First-principles data

SrCa2GeN (space group P4/mmm) by DFT (r2SCAN) -> cell volume per atom 23.8 Å3/atom
Na₂CdSnS₄ (space group I-4) by r²SCAN+rVV10 -> K 19.0 GPa
Mg₆Ga₅Sn (space group Cmmm) by DFT (r2SCAN) (remark: metallic, and in good metals electrons carry most of the heat) -> B/G ratio 2.39, P-wave velocity VP 4.32 km s⁻¹, transverse wave speed cT 2.24 km s⁻¹, Debye-averaged speed of sound 2.50 km s⁻¹, θD 278 K, κL,min 0.68 W/mK
PdPtAuIn (space group Pmmm) by DFT (r2SCAN) -> ρλ along the worst axis 35.5 ×10⁻¹⁶ Ω m²
Pd₈Pt₃Au (space group P-1) by DFT (r2SCAN) -> dNN(Pt–Pt) 2.74 Å, dNN(Pd–Pd) 2.75 Å, dNN(Pd–Au) 2.78 Å
Ce6Os2Pb (space group C2/m) by DFT (r2SCAN) -> cell volume per atom 25.9 Å3/atom
sigma-phase Ta₂Al by DFT (r2SCAN) -> bulk modulus 185 GPa
Hf2Pd2Zn3 (space group C2/m) by DFT (r2SCAN) -> elastic constant C11 210 GPa, elastic constant C12 110 GPa, elastic constant C13 107 GPa, elastic constant C22 231 GPa, elastic constant C23 101 GPa, elastic constant C33 209 GPa
Ba₄Ti₃O₁₀ (space group Fmm2) by r²SCAN shifted to the HSE06 gap -> refractive index along the a axis at 589 nm 2.23, refractive index at 589 nm for light polarized along b 2.27, refractive index n in the crystallographic c direction at λ = 589 nm 2.19
HgScNpO₆ (space group P312) by hybrid DFT (HSE06) -> computed E_gap 2.61 eV
TiNiCu₂ (space group F-43m) by DFT (r2SCAN) -> σ_abs/V for a small spherical nanoparticle in water at λ = 400–700 nm 13 μm²/μm³, σ_abs/V for a small spherical nanoparticle in water at λ = 700–1350 nm 6.4 μm²/μm³
KPb2YI8 (space group P2/m) by r²SCAN+rVV10 -> computed direct band gap 2.76 eV, computed electronic band gap Eg with SOC included 2.17 eV
C12H12HoNaO12 (space group C2221) by r²SCAN+rVV10 (remark: 4f levels left out) -> first-order pressure coefficient of the electronic gap -103 meV/GPa, computed change in band gap per unit volumetric strain 3.87 eV, computed volume deformation potential of the minimum direct band gap 3.87 eV, K 37.6 GPa
Ag₂(SH)Cl (space group P4mm) by r²SCAN+rVV10 -> density-of-states mass of conduction electrons 0.40 m_e, conduction band effective density of states Nc at room temperature 6.5e+18 cm⁻³, energy separation to the next conduction band 0.78 eV, hole effective mass mh* 0.93 m_e, density-of-states mass md* for holes 1.5 m_e, NV (300 K) 4.7e+19 cm⁻³
TiMoRh₆ (space group P4/mmm) by DFT (r2SCAN) -> EFG Vzz (Ti) -0.21 ×10²¹ V/m², asymmetry parameter of the electric field gradient at Ti 0.00, magnitude of e²qQ/h at the Ti site 1.23 MHz, maximum titanium nuclear quadrupole resonance (NQR) frequency 0.264 MHz, EFG Vzz (Mo) 0.54 ×10²¹ V/m², asymmetry parameter of the electric field gradient at Mo 0.00
SrTiRhP₂ (space group I-4m2) by DFT (r2SCAN) -> PDOS(EF) of strontium 4d orbitals per eV per atom of Sr 0.091, PDOS(EF) of titanium 3d orbitals per eV per atom of Ti 0.63, PDOS(EF) of rhodium 4d orbitals per eV per atom of Rh 0.79, PDOS(EF) of phosphorus 3p orbitals per eV per atom of P 0.20